DFT results

At the DFT-r2SCAN level, cubic Fe₇Ni in Im3̄m, #229 shows an enthalpy of formation of -0.04 eV per atom.
At the r²SCAN+rVV10 level, CdPuCl6 in C2/m shows an enthalpy of formation of -1.83 eV per atom.
According to DFT-r2SCAN, graphitic ZnO has an enthalpy of formation of -1.58 eV per atom. In the lab, ZnO (zincite, P63mc) shows a formation enthalpy of -348.28 kJ/mol, or -1.8048 eV/atom (298 K).
At the DFT-r2SCAN level, rhombohedral Ca₂NAt in R3̄m, #166 shows an enthalpy of formation of -1.22 eV per atom.
According to DFT-r2SCAN, trigonal Fr₂TcF₆ in P3̄m1, #164 has an enthalpy of formation of -2.85 eV per atom.
According to DFT-r2SCAN, rhombohedral Sr₃Pd₇In₂ in R3̄m, #166 has an enthalpy of formation of -0.66 eV per atom.
According to DFT-r2SCAN, hexagonal Sc₄SiN₂S in P6̄m2, #187 has an enthalpy of formation of -1.72 eV per atom.
According to DFT-r2SCAN, orthorhombic Sc₃Pt₂Zn₉ in Immm, #71 has an enthalpy of formation of -0.51 eV per atom.
At the DFT-r2SCAN level, rhombohedral ScZr₂NbZn₈ in R3m, #160 shows an enthalpy of formation of -0.32 eV per atom.
At the DFT-r2SCAN level, La5Sb in Cmmm shows an enthalpy of formation of -0.43 eV per atom.
At the r²SCAN+U+rVV10 level, orthorhombic Rb₂CrCl₄F₂ in Fmmm, #69 shows an enthalpy of formation of -2.08 eV per atom.
At the DFT-r2SCAN level, Ca4RhAg in C2/c shows an enthalpy of formation of -0.31 eV per atom.